| compound | functional | theoretical direct gap E$_g$,dir [eV] | measured |
|---|---|---|---|
| orthorhombic Sb$_2$Se$_3$ | LDA | 0.732 | smallest direct gap 1.17 eV (orthorhombic, 298 K) |